Computed values

When cubic SiC (3C, F-43m) with 3.7% of the carbon atoms replaced by nitrogen (1.8×10²¹ cm⁻³) (neutral dopants on a regular lattice, r2SCAN cell of the dopant-free crystal, SOC off) is calculated with TASK on r2SCAN geometries (remark: not checked against measurements), the doped-to-undoped band velocity ratio at the Fermi surface, corrected for supercell band folding is 0.99, the Bloch spectral weight of the unfolded band at the Fermi level EF is 96 %, the N contribution to the band at the Fermi level is 2.6 % and the projected weight of the undoped band on the atom to be replaced, at the Fermi surface is 1.1 %.
When Mo(CH2CHCH2)Cp(CO)2 adsorbed on Mo(110) precovered with 1.1 (Cp) per nm² (1.75 nm² cell) is calculated with RPBE//rev-vdW-DF2 (remark: the same calculation in rev-vdW-DF2 missed its lab check on clean surfaces; it may split as it lands), the ΔE_ads (negative for stable adsorption) is -2.16 eV and the shift in adsorption energy vs. the clean surface (positive if weaker) is 0.17 eV.
We ran r²SCAN on V_O–S complex near the a-HfO2/a-In2O3 interface (d_int = 2.0 Å (in a-HfO2, from interface #1)) (remark: one site in one model; shallow levels aren't counted; includes a wider rearrangement of the stack) and found that its q(EF = E_VBM), a-In2O3 is 4 e and its stable charge q with the Fermi energy at the amorphous In2O3 conduction-band edge is 2 e.
We ran rev-vdW-DF2 on adsorbed SiBr3Cl on Si-terminated C54-TiSi2(111) (remark: this method missed its lab check) and found that its ΔE_ads (negative for stable adsorption) is -0.47 eV and its formation energy ΔEf with respect to gaseous HCl, SiH4, HBr and H2 is -3.50 eV.
We ran HSE06 on r2SCAN+rVV10 geometries on polar orthorhombic Hf0.5Zr0.5O2 (space group 29) with a cation-site Ge fraction of 6.25% (coherent with the (111) plane of the polar phase at +2% biaxial strain, in its own most stable orientation, one SQS supercell (Hf15Zr15Ge2O64)) (remark: not checked against measurements) and found that its total energy difference with respect to the Pca2_1 ferroelectric film is 0.0 meV per formula unit.
We ran HSE06 on r2SCAN+rVV10 geometries on AlN (wurtzite), Sc content 16.7% of cation sites ((0001) film, biaxial strain ε = +3%, one Al40Sc8N48 quasirandom cell, lowest-lying unconstrained +P to −P path found, 48 f.u.) (remark: not checked against measurements) and found that its activation barrier for ferroelectric switching is 58.2 meV per formula unit.
We ran r²SCAN on H interstitial in amorphous Ga-Zn-O (Ga:Zn = 2:1) (charge +1, hydroxyl O bonded to Ga at 1.88 and 1.93 Å, next O at 2.07 Å from H) (remark: a learned potential made the glass; this method's wavenumbers just missed their lab check) and found that its harmonic vibrational frequency of the O-H stretch is 3588 cm-1, its O-H bond length is 0.973 angstrom and its net Bader charge of H is 0.63 e.
We ran RPBE on a lone aluminum adatom at an A step on Al(111) whose edge has germanium in every second site (remark: the same calculation in r2SCAN+rVV10 missed its lab check on metal adatoms; the adatom is metastable, as it's lower once it enters or rearranges the surface; the added element's arrangement is assumed) and found that its adatom binding energy at the foot of the step, relative to the free atom (negative if bound) is -2.890 eV.
We ran RPBE + a wind-force scattering model on the jump of one solute W atom into a neighboring Nb vacancy in Nb (space group Im-3m) (2.86 Å jump with fractional vector 0.5, 0.5, 0.5) (remark: the same calculation in r2SCAN missed its lab check; its sign is often wrong in transition metals) and found that its electromigration wind-force coefficient K, Z*_wind × ρ, with j parallel to the jump vector (negative = force in the direction of electron flow) is 109 μΩ-cm.
We ran rev-vdW-DF2 on SiH2CH3 adsorbate on the silicon-terminated (112) face of tetragonal-phase WSi2 (remark: some starts fell apart, so it may be short-lived) and found that its shortest adsorbate-surface Si-Si bond length is 2.35 angstrom, its length of the C–H bond in the adsorbed state is 1.10 angstrom, its length of the C–Si bond in the adsorbed state is 1.88 angstrom and its length of the Si–H bond in the adsorbed state is 1.50 angstrom.
When Hf2P (space group Pnnm, No. 58) is calculated with optB88-vdW//rev-vdW-DF2 (remark: not checked against measurements), the harmonic Gibbs free energy of formation at 200 °C from solid Hf and black phosphorus is -0.971 eV atom⁻¹, the harmonic Gibbs free energy of formation at 300 °C from solid Hf and black phosphorus is -0.966 eV atom⁻¹ and the harmonic Gibbs free energy of formation at 400 °C from solid Hf and black phosphorus is -0.961 eV atom⁻¹.
When LaPd2Si2 (space group I4/mmm) is calculated with PBEsol + Boltzmann transport (remark: the same calculation in r2SCAN missed its lab check), the electrical resistivity due to phonon scattering at 673 K, current along a is 62.0 μΩ-cm, the c-axis phonon-limited resistivity at 673 K is 27.0 μΩ-cm and the phonon-limited electrical resistivity at 673 K, averaged over directions is 43.3 μΩ-cm.
When an O atom (bonded to 3 In and 1 Ga at 1.88 to 2.37 Å) in amorphous In-Ga-Zn oxide (In:Ga:Zn = 2:3:1) (defect-free, quenched sample 2) is calculated with LAK on r2SCAN geometries (remark: such values missed their lab check; a learned potential made the glass), the ¹⁷O quadrupole coupling C_Q (eQV_zz/h) is -2.34 MHz.
When interstitial potassium (K(i)) diffusion in cubic diamond (C) (path: the lowest for long-range travel, charge +1) is calculated with r²SCAN (remark: this method missed its lab check), the activation energy for migration under hydrostatic strain, volume change -1.5% is 2.467 eV, the activation energy for migration under hydrostatic strain, volume change +1.5% is 2.309 eV, the lowest migration barrier over all orientations under -2% biaxial strain in the (001) plane is 2.298 eV, the lowest migration barrier over all orientations under +2% biaxial strain in the (001) plane is 2.084 eV, the Em under [110] uniaxial stress at -1% strain (most favourable orientation) is 2.431 eV and the Em under [110] uniaxial stress at +1% strain (most favourable orientation) is 2.279 eV.
When Cl atom elimination from WFCl3 upon gas-phase electron capture to leave the WFCl2⁻ anion is calculated with r2SCAN-D4//ωB97X-D3(BJ) (remark: not checked against measurements; a ground state's spin is unsure), the thermochemical reaction threshold ΔE(0 K) is 2.54 eV.
When a surface O atom (bonded to H and Si, and to Al of the adsorbate; donating an H bond to O; 0.1 Å below the adsorbate-free surface's top heavy atom) beside intact adsorbed AlCl3 on α-cristobalite SiO2(101) with 4.9 single silanols per nm² (coverage 0.61 per nm²) is calculated with r2SCAN on r2SCAN+rVV10 geometries, the net Bader charge of the oxygen atom in the ground state is -1.55 e and the Bader charge on O in the core-hole state, including the charge of the hole is -0.95 e.
When the gas-phase dissociation SeH(OiPr)⁻ → SeH⁻ + OiPr is calculated with ωB97M-V//ωB97X-D3(BJ) (remark: not checked against measurements), the energy of dissociation at 0 K is 0.68 eV.
When an O atom (bonded to 3 In and 1 Zn; to 2 In and 1 Zn without the defect; 3.92 Å from the defect) at interstitial H (charge -1; as a hydroxyl; nearest metals Zn at 2.4 Å, In at 2.6 Å, In at 2.7 Å, In at 2.7 Å and In at 2.8 Å) in a-In–Ga–Zn–O with cation ratio In:Ga:Zn = 5:1:3 is calculated with HSE06 on r2SCAN geometries (remark: such values missed their lab check; a learned potential made the glass; it may ionize in a larger cell; metals trap two of the electrons, and in HSE06 such forms are almost never as stable as charge +1; the sign means little, as η is near 1), the ¹⁷O quadrupole coupling C_Q (eQV_zz/h) is 1.96 MHz.
When the reaction Rh(chd)* → Rh* + chd* on Rh(211) (chd: 1,3-cyclohexadiene) is calculated with harmonic transition-state theory on rev-vdW-DF2 (remark: this method missed its lab check on barriers), the log10 of the forward rate coefficient in s⁻¹ at 200 °C is 4.9, the log10 of the forward rate coefficient in s⁻¹ at 300 °C is 6.2, the log10 of the forward rate coefficient in s⁻¹ at 400 °C is 7.1 and the log10 of the reverse rate constant in s⁻¹ at 300 °C, per site at unit coverages is 5.9.
When the pre-reaction complex in the gas-phase reaction of HfI4 with B(OH)(OSiH3)2 to give Hf(OB(OSiH3)2)I3 and HI (singlet; second reactant: a molecular model of boron's hydroxyl; surface modeled: silica) is calculated with ωB97X-D3(BJ), the entropy with respect to the infinitely separated reactants (298 K, 1 bar) is -181.1 J/(mol K), the r_Hf–O (extra reactant–reactant bond) is 2.35 angstrom, the Hf-O Mayer bond order (extra bond between the reactants) is 0.27 and the total Hirshfeld charge of the reactant 1 fragment is -0.25 e.
When the reaction Hf(NMe2)4 → C8H23HfN4* + H* (by C-H scission; Hf(NMe2)4 = tetrakis(dimethylamido)hafnium) at a full inhibitor layer of pyridine (bound by pyridine → C5H4N* + ½ H2; 4.7 per nm²) on bare Cu(111) surface (1.48 nm² slab cell, gas phase at 10 Pa) is calculated with transition-state theory on rev-vdW-DF2//r2SCAN+rVV10 (remark: not checked against measurements; a product has no bond to the surface, and might desorb; the inhibitors move aside, over an unknown barrier; with estimated vibrations), the log10(k_rev/s⁻¹) at 250 °C is 7.3.
We ran r2SCAN+rVV10 on a (100) superlattice of rutile TiO2 and HfO2 (1 and 3 cation planes in turn, stress-free, space group P2) (remark: not checked against measurements) and found that its average bond length dav of Ti is 1.917 angstrom, its shortest bond distance involving titanium is 1.842 angstrom, its effective co-ordination number of titanium is 4.7, its maximum displacement of titanium atoms from their ideal sites is 0.25 angstrom, its average bond length dav of Hf is 2.079 angstrom and its shortest bond distance involving hafnium is 2.070 angstrom.
When the (110) antiphase boundary in BN (space group F-43m, No. 216) (hole-doped to 10×10²⁰ free carriers/cm³, after lateral sliding from ideal registry) is calculated with r²SCAN (remark: not checked against measurements), the fault energy per unit area is 5772 mJ/m².
We ran PBE0-D3(BJ)//ωB97X-D3(BJ) on gaseous Sn(CH2SiMe3)Cl3 (name: trichloro(trimethylsilylmethyl)tin) (remark: not checked against measurements) and found that its vertical ionization potential is 9.98 eV, its vertical electron affinity is 0.40 eV, its EA_adiab is 1.79 eV and its vertical detachment energy of the anion is 3.27 eV.